DFT results

1. BaPbHf$_{2}$O$_{6}$ (barium lead hafnium oxide) [Fm-3m, No. 225]: HSE06 (remark: without LO-TO splitting) top optical phonon 842 cm-1